First-principles data

1. clean (111) facet of Cu, methoxo(methyl)bis(methylcyclopentadienyl)hafnium adsorbed on a full inhibitor layer of butylphosphonic acid (bound by BuPO3H2 → PC4H10O3* + ½ H2; 5.4 per nm²), in-plane cell area 1.48 nm², pressure of the gas 10 Pa: transition-state theory on rev-vdW-DF2//r²SCAN+rVV10 (remark: not checked against measurements; with estimated vibrations) log10 of the equilibrium fractional coverage by the intact molecule, ignoring reactions (250 °C) -11.0
2. a free-standing (001) film of 2 cation layers cut from monoclinic (P21/c) HfO2, with 2 H2O taken up on each face per 26 Å² cell: HSE06 on r²SCAN+rVV10 geometries (remark: not checked against measurements; sensitive to the arrangement of H; the k-mesh can miss a band edge) electron affinity (from the bulk band edge, mean of both faces) 1.35 eV